First-principles data

Compound & Case & Functional & Remark & Result \\
\hline
H-terminated Si(111) with one H per top-layer Si atom & etch step (*Si)3SiH + H2O(g) → (*Si)3Si(OH) + H2(g) (H2O replacing H), 1.15 nm² cell & transition-state theory on rev-vdW-DF2//r2SCAN+rVV10 & r2SCAN+rVV10 missed its lab check on barriers & log10 of the rate of passing over the activation barrier in s⁻¹ per available site, gas reactant at 1 Torr, 25 °C -19.3; log10 of the rate of passing over the activation barrier in s⁻¹ per available site, gas reactant at 1 Torr, 250 °C -9.9; log10 of the rate of passing over the activation barrier in s⁻¹ per available site, gas reactant at 1 Torr, 600 °C -4.7 \\
α-cristobalite SiO2(101) with 4.9 F atoms per nm² & etch step (*O)3SiF + F(g) → (*O)2SiF2 + *O• (F• breaking the Si-O back bond, from the Si side), 1.63 nm² cell & transition-state theory on ωB97M-V//r2SCAN+rVV10 & r2SCAN+rVV10 missed its lab check on barriers; a barrierless path may exist; semilocal DFT tends to lower or remove radicals' barriers & log10 of the rate of passing over the activation barrier in s⁻¹ per available site, gas reactant at 1 Torr, 25 °C 3.1; log10 of the rate of passing over the activation barrier in s⁻¹ per available site, gas reactant at 1 Torr, 250 °C 3.5; log10 of the rate of passing over the activation barrier in s⁻¹ per available site, gas reactant at 1 Torr, 600 °C 3.7; log10 of the kinetic constant in s⁻¹ for the adsorbed molecule passing over the barrier at 25 °C 9.5 \\
clean Si(001)-2×1, with its top two layers of Ge & reaction Si2H6(g) → SiH3* + SiH3* (dissociative adsorption; the two halves go to neighbouring atoms of two dimers in one row) at whichever two nearby dimer atoms give the lowest path (bare Ge and bare Ge), 2.36 nm² cell & transition-state theory on HSE06-D3(BJ)//r2SCAN+rVV10 & r2SCAN+rVV10 missed its lab check on barriers & log10 of the gas-surface reaction rate in s⁻¹ per free site at a reactant gas pressure of 1 Torr and 400 °C -0.7; log10 of the gas-surface reaction rate in s⁻¹ per free site at a reactant gas pressure of 1 Torr and 600 °C -0.1; log10 of the gas-surface reaction rate in s⁻¹ per free site at a reactant gas pressure of 1 Torr and 800 °C 0.2; log10 of the gas-surface reaction rate in s⁻¹ per free site at a reactant gas pressure of 1 Torr and 1000 °C 0.5; log10[k(400 °C)/s⁻¹], starting from the adsorbed state 4.7; log10[k(600 °C)/s⁻¹], starting from the adsorbed state 6.3 \\